Simulation summary

Within r2SCAN+rVV10, antipolar orthorhombic (Pbca) ZrO2 with Sc on 12.5% of the cation sites and compensating vacancies on 3.12% of the O sites (clamped to the polar phase's (111) plane at +2% biaxial strain, in its own lowest orientation, one quasi-random Zr28Sc4O62 cell) is found to have an effective coordination number (ECN) of Sc of 6.2, an average length of bonds to Sc of 2.148 Å, an effective coordination number (ECN) of Zr of 6.6, an average length of bonds to Zr of 2.151 Å, an effective coordination number (ECN) of O of 3.4 and an average length of bonds to O of 2.152 Å.